Simulation summary

## a-HfO$_{2}$/a-InGa$_{3}$Zn$_{2}$O$_{8}$ stack, In atom (bonded to 3 O at 2.08 to 2.15 Å and 1 N at 2.17 Å; bonded to the added N; 6.0 Å into the amorphous InGa3Zn2O8 from the other interface) at N on O's site with added H (charge 0; 4.9 Å into the amorphous InGa3Zn2O8 from the interface) in a stack
HSE06 results
remark: one small model of the interface; includes a wider rearrangement of the stack
intrinsic-atomic-orbital (IAO) charge of In (ground state): 1.17 e